* BaGe2Ni3 (space group C2/m): DFT-r2SCAN R(450 nm) 41 %, R(550 nm) 49 %, R(633 nm) 53 %, R(650 nm) 54 %